Simulation summary

| Formula | Symmetry | Case | Functional | Remark | Result |
|---|---|---|---|---|---|
| Hf₂NiC | Cmcm, #63 | (001) facet, film 10.1 angstroms in thickness | PBEsol | - | work function Φ 3.79 eV |
| Sn2Ge3SiN8 | R3m | neutral Sn vacancy (4-fold site), 28-atom cell | PBEsol+SOC | doubtful: the moment doesn't fit the electron count, so bands are partly filled on this k-mesh | M_tot per cell 1.375 μB; maximum spin magnetic moment on a single atom 0.495 μB; largest magnitude of the atomic orbital moment μL 0.000 μB |
| MgHfO₃ | R3̄, #148 | (101̄1) facet, film 8.7 angstroms in thickness | HSEsol | - | ionization potential 7.43 eV |
| Rh₃Pt | P4/mmm, #123 | (110) facet, film 5.7 angstroms in thickness | PET-OMat-S (machine-learned potential) | - | surface energy 2.33 J/m² |
| CaCrF₅ | C2/c, #15 | substitutional oxygen on the fluorine site (O_F) (site 2 of 3), 1 out of 20 | r²SCAN+rVV10 | - | M_tot per cell 11 μB; maximum spin magnetic moment on a single atom 2.519 μB |
| Ba₂Sr₂Au₄As₃P | C2, #5 | - | HSE06 | - | formation energy from the elements -0.89 eV atom⁻¹ |
| Ca₈Mg₂Rh | - | (001)-oriented slab, approximately 13 Å thick, indexed in the unit cell of the ordered structure | PBEsol | - | electronic DOS in a window of about ±0.2 eV centered on the Fermi energy 0.982 states/eV per atom |
| HfW₃N₂ | P4mm, #99 | neutral vacancy on the nitrogen sublattice (V_N) (next to 4 Hf and 2 W), supercell of 24 atoms | HSE06 | - | electronic DOS in a window of about ±0.4 eV centered on the Fermi energy 0.299 states/eV per atom |
| Ba₈SrCa₃N₄Bi₄ | I4/mmm, #139 | - | GAM | - | volume per atom 33.5 Å3/atom |
| BiSbSi2O7 | C2 | - | BEEF-vdW | doubtful: the cell and its end members may not have kept one structure | formation energy referenced to the C2/m phases of Bi₂Si₂O₇ and Sb₂Si₂O₇ -4.371 meV per atom |
| SnTeS₄ | C2/m, #12 | - | SG4 | - | directionally averaged hole effective mass (harmonic mean) 0.632 m0 |
| delta′-NbN | P6₃/mmc, #194 | substitutional titanium on the niobium site (Ti_Nb), 1 out of 18 | PBEsol | - | energy of substitution -1.07 eV |